DFT results

At the CCSD(T)//PBE0-D3(BJ) level, the gas-phase reaction Ir(allyl)(cod) → Ir(allyl) + cod (cod: 1,5-cyclooctadiene) (remark: not checked against measurements) shows a bond dissociation enthalpy at 298 K of 378.0 kJ/mol. According to RPBE, an interface-adjacent O vacancy in the Al2O3/In0.5Ga0.5As(001) heterostructure with a cation-terminated In0.5Ga0.5As surface (0.1 Å into the In0.5Ga0.5As from interface 1, the upper cation-terminated (001) face of In0.5Ga0.5As against Al2O3, total charge 0, reaction: the O vacancy + H2 → 2 H on its cations) (remark: one path at one site in one model; an end point may not be fully relaxed; the path dips below its end; not checked against measurements) has a reverse barrier of 0.68 eV and a reaction energy (final less initial state) of 1.35 eV. At the r²SCAN level, InAs (space group F-43m) doped with 2.8×10²⁰ cm⁻³ Te occupying 1.56% of the As sublattice (neutral dopant repeated periodically, cell clamped at the dopant-free r2SCAN+rVV10 lattice, SO coupling ignored) (remark: the same calculation in HSE06 missed its lab check) shows a calculated change in the band gap on doping (between the host-like band edges) of 0.014 eV. According to RPBE//rev-vdW-DF2, the reaction TiI4* → TiI3* + I* on Si-terminated C54-TiSi2(111) (remark: the saddle has no imaginary mode on a rigid slab; the saddle is mainly another motion than the bond's breaking; the reactant is unbound in this method, so this means little) has an activation barrier from the adsorbed reactant of 0.08 eV. According to LAK on r2SCAN geometries, a Zn atom (bonded to 4 O; 3.27 Å from the defect) at an O vacancy holding one H (charge -1; as H on metal; the missing O was bonded to 4 In; nearest metals In at 1.7 Å, In at 2.2 Å, In at 2.3 Å, In at 2.6 Å and In at 3.7 Å) in amorphous In-Ga-Zn oxide (In:Ga:Zn = 5:1:6) (remark: such values missed their lab check; a learned potential made the glass; it may ionize in a larger cell; metals trap two of the electrons, and in HSE06 such forms are almost never as stable as charge +1) has a quadrupole coupling C_Q of ⁶⁷Zn of -19.0 MHz. At the HSE06-D3(BJ)//r2SCAN+rVV10 level, the etch step (*O)Si(CH3)3 + H2O(g) → (*O)Si(CH3)2(OH) + CH4(g) (H2O replacing CH3) on (101) surface of α-cristobalite SiO2 bearing 2.4 trimethylsiloxy and 2.4 OH groups per nm² (1.63 nm² surface cell) (remark: not checked against measurements) shows an adsorption energy before reaction (negative if bound) of -0.74 eV, a reaction energy (from the separated reactants to the separated products) of -1.53 eV and a reaction energy (from the separated reactants to the adsorbed products, before desorption) of -1.43 eV. At the harmonic transition-state theory on RPBE//rev-vdW-DF2 level, I atom transfer from adsorbed AlBrI to the Al-terminated Al3Ti(110) surface, leaving AlBr* shows a log10 of the forward rate constant in s⁻¹ (200 °C) of 10.3, a log10 of the forward rate constant in s⁻¹ (300 °C) of 10.7, a log10 of the forward rate constant in s⁻¹ (400 °C) of 11.0 and a log10 of the backward rate constant in s⁻¹ (300 °C, per site at unit coverages) of 12.0. According to r2SCAN+rVV10, the reaction O-H* + SiH(NMe2)3 → O-SiH(NMe2)2* + HNMe2 (first ligand exchange) on Si(100)-2×1 slab with one OH on every dimer atom on one side of the row and one H on every dimer atom on the other (1.18 nm² supercell) has a change in the cell's outward dipole (at the transition state, from the surface before the step) of 0.79 e Å, a Hirshfeld charge of the reacting O atom (at the transition state) of -0.36 e, a Hirshfeld charge of the reacting H atom (at the transition state) of 0.09 e, a Hirshfeld charge of the reacting Si atom (at the transition state) of 0.44 e, a Hirshfeld charge of the reacting N atom (at the transition state) of -0.06 e and a change in the cell's outward dipole (after the step, with any gaseous product gone, from the surface before the step) of 0.31 e Å.